Computed values

NiSi (Pnma), randomly distributed substitutional Ge on Si sites, Si-site fraction 6%, overall site fraction 3.1/100
functional: PBEsol
shortest Ge–Ge distance: 2.75 Å
closest Ge···Si contact: 2.67 Å
closest Ge···Ni contact: 2.30 Å
shortest Si–Si distance: 2.63 Å
closest Si···Ni contact: 2.24 Å
shortest Ni–Ni distance: 2.60 Å